Calculated properties

Within OFR2, neutral H in an interstitial position (H(i)) in TiTaNb6 (Amm2) (cell size N_atoms = 32) is found to have a density of states within about 0.4 eV of the Fermi level of 1.370 states/eV per atom.

Cr3Al (Pm-3n) was studied in hybrid DFT (HSE06), where its density of states within about 0.4 eV of the Fermi level equals 0.523 states/eV per atom.

Within BEEF-vdW, a neutral vacancy on the Ge sublattice (V(Ge)) in Sr2SnGe2 (P4/mbm) (cell size N_atoms = 30) is found to have a density of states within about 0.4 eV of the Fermi level of 0.448 states/eV per atom.

La2Cr2CSi2 (I4/mmm) was studied in DFT-PBEsol, where its density of states within about 0.4 eV of the Fermi level equals 0.891 states/eV per atom.

Within DFT (r2SCAN), a Cd atom occupying a Cu lattice site (Cd(Cu)) in CaCuO2 (P4/mmm) (dopant: Cd, 12.5%) is found to have a density of states within about 0.4 eV of the Fermi level of 0.157 states/eV per atom.

Within hybrid DFT (HSE06), a neutral Cu vacancy in CaCu2Ga3 (P6/mmm) (36-atom cell) is found to have a density of states within about 0.4 eV of the Fermi level of 0.232 states/eV per atom.

A neutral Fe-on-Cu antisite (Fe(Cu)) in A-site-ordered perovskite SrFe4Cu3O12 (cell size N_atoms = 40) was studied in DFT-PBEsol, where its density of states within about 0.4 eV of the Fermi level equals 0.599 states/eV per atom, its spin polarisation near the Fermi level equals -26.40 %, its net spin moment of the cell equals 21.5 μB and its largest spin moment on one atom equals 2.829 μB.

A Zn atom occupying a Pt lattice site (Zn(Pt)) in Mg4IrPtAl2 (P-6m2) (sublattice concentration 1/4) was studied in r2SCAN+SOC (remark: doubtful), where its density of states within about 0.4 eV of the Fermi level equals 0.331 states/eV per atom.

Within DFT-PBEsol, an Au atom occupying a Cu lattice site (Au(Cu)) in Nb5Cu4Si4 (I4/m) (dopant: Au, 25%) is found to have a density of states within about 0.4 eV of the Fermi level of 0.354 states/eV per atom.

Within BLYP, Ru6GeSi5 (Pmmm) is found to have a density of states within about 0.4 eV of the Fermi level of 0.184 states/eV per atom.

La2Pt2PAsO2 (P4mm) was studied in DFT-PBEsol, where its density of states within about 0.4 eV of the Fermi level equals 0.428 states/eV per atom.

Within HISS, Sn substituting for As (site 1 of 4) in Hf3Ni4As4 (P1) (1 in 12) is found to have a density of states within about 0.4 eV of the Fermi level of 0.165 states/eV per atom.

BaHfP2 (C2/m) was studied in DFT-PBEsol, where its density of states within about 0.4 eV of the Fermi level equals 0.223 states/eV per atom, its shear modulus (Hill average) equals 45.70 GPa, its Young's modulus (Hill average) equals 114.7 GPa, its Poisson's ratio (Hill average) equals 0.255, its longitudinal speed of sound in a polycrystal equals 4.564 km/s and its transverse speed of sound in a polycrystal equals 2.618 km/s.

A Sn atom occupying a Mg lattice site (Sn(Mg)) in MgTiGa2 (P4/mmm) (sublattice concentration 1/8) was studied in hybrid DFT (HSE06), where its density of states within about 0.4 eV of the Fermi level equals 0.332 states/eV per atom.

Within HSE06+D3(BJ), tin ditelluride (P63mc) is found to have a density of states within about 0.4 eV of the Fermi level of 0.297 states/eV per atom.

Within optB88-vdW, a neutral vacancy on the Al sublattice (V(Al)) in Mg4AlSn (P4/mmm) (cell size N_atoms = 24) is found to have a density of states within about 0.4 eV of the Fermi level of 0.298 states/eV per atom.